Simulation summary

HSE06 hybrid DFT predicts that N-on-O substitutional defect near the amorphous HfO$_{2}$/amorphous InGaZn$_{4}$O$_{7}$ heterointerface (0.2 Å into the amorphous InGaZn4O7 from interface 2, at a site bonded to 2 Hf + 1 Zn) (remark: one site in one model) has a net spin moment (charge state +1) of 0.00 μB, a length of the N atom's shortest bond, to O (charge state +1) of 1.488 Å and an intrinsic atomic orbital (IAO) charge of the N atom (charge state +1) of -0.76 e. HSE06 hybrid DFT predicts that the O interstitial near the SiO$_{2}$/4H-SiC(11$\bar{2}$0) interface (0.0 Å into the amorphous SiO2 from interface 1, bonded to 3 Si at charge +2, bonded to 2 Si at charge -2) (remark: one site in one model; the defect moves or rebonds away from this site) has a net spin moment (charge state -1) of 1 μB, a length of the O atom's shortest bond, to Si (charge state -1) of 1.580 Å, an intrinsic atomic orbital (IAO) charge of the O atom (charge state -1) of -0.91 e and a largest Hirshfeld spin of one atom, on C (charge state -1) of 0.57 μB. HSE06 hybrid DFT gives a Ga vacancy near the interface between Al$_{2}$SiO$_{5}$ and GaN(0001) (4.1 Å into the GaN from interface 2, the N face, (000-1), of GaN against Al2SiO5, at a site bonded to 4 N) (remark: one site in one model) a net spin moment (charge state +1) of 4 μB, a shortest distance across the vacancy, N-N (charge state +1) of 3.49 Å and a largest Hirshfeld spin of one atom, on N (charge state +1) of 0.70 μB. HSE06 hybrid DFT gives V_O defect in the interface region of SiO$_{2}$ on Si(110) (2.4 Å into the amorphous SiO2 from interface 1, at a site bonded to 2 Si) (remark: one site in one model) a net spin moment (charge state +1) of 1 μB, a shortest distance across the vacancy, Si-Si (charge state +1) of 3.96 Å and a largest Hirshfeld spin of one atom, on Si (charge state +1) of 0.68 μB. HSE06 hybrid DFT predicts that Ge on Hf's site near the interface of amorphous HfO2 on amorphous SiO2 (0.1 Å into the amorphous HfO2 from interface 2, at a site bonded to 7 O) (remark: one site in one model) has a net spin moment (charge state -2) of 0.00 μB, a length of the Ge atom's shortest bond, to O (charge state -2) of 1.888 Å and an intrinsic atomic orbital (IAO) charge of the Ge atom (charge state -2) of 0.84 e.